With r²SCAN, we obtain for monoclinic Ac(NO₃)₂Br (C2/c, #15) a mean Bader charge on actinium atoms of 2.41 e, a mean Bader charge on nitrogen atoms of 0.92 e, a mean Bader charge on bromine atoms of -0.71 e and a mean Bader charge on oxygen atoms of -0.59 e.
Calculations on tetragonal CaAgF₄ (I4/mcm, #140) with r²SCAN yield an elastic constant C11 of 119 GPa, an elastic constant C12 of 55.8 GPa, an elastic constant C13 of 58.0 GPa, an elastic constant C33 of 150 GPa, an elastic constant C44 of 34.6 GPa and an elastic constant C66 of 35.2 GPa.